{"compound": "Zr4CoCu3", "space_group": "Pmm2", "system": "neutral Va_Zr center (next to 7 Cu), cell size N_atoms = 32", "method": "LDA", "DOS near EF (about ±0.4 eV) [states/eV per atom]": 0.993}
{"compound": "SnNi3S2Se2", "space_group": "C2", "system": "neutral S_Sn center, cell size N_atoms = 32", "method": "r²SCAN+SOC", "DOS near EF (about ±0.4 eV) [states/eV per atom]": 0.740}